{"compound": "VK2I3F", "space_group": "Immm", "method": "PBEsol+DMFT", "calculated band gap Eg [eV]": 2.66}
{"compound": "SnNb3", "space_group": "Pm-3n", "system": "on the lattice of Mo3Sn", "experiment": "unstrained SnNb3 (A15, Pm-3n): band gap 0 eV (a metal, no gap)", "method": "r2SCAN-L", "calculated band gap Eg [eV]": 0.00}
{"compound": "Y2Ba2O5", "space_group": "C2/m", "system": "-4.5% uniaxial strain along [100]", "method": "DFT-HSE06", "calculated band gap Eg [eV]": 4.18}
{"compound": "gahnite (Al2ZnO4)", "system": "-3% biaxial strain in the (110) plane, other dimensions held", "method": "SCAN0", "calculated band gap Eg [eV]": 7.53}
{"compound": "chalcopyrite MgSiN2", "experiment": "MgSiN2 (Pna21): band gap 5.6 eV (X-ray emission and absorption)", "method": "DD-RSH-CAM", "calculated band gap Eg [eV]": 5.71}
{"compound": "ordered In0.125Ga0.875Se0.75S0.25", "space_group": "P3m1", "system": "at 2 GPa", "method": "DD-r2SCANH", "calculated band gap Eg [eV]": 1.98}
{"compound": "Ca2SrAs2", "space_group": "P-3m1", "method": "DFT-r2SCAN", "calculated band gap Eg [eV]": 1.91}
{"compound": "SbSeI", "space_group": "C2/m", "experiment": "SbSeI (Pnma): optical gap 1.63 eV (optical absorption)", "method": "DFT (LDA)", "calculated band gap Eg [eV]": 0.40}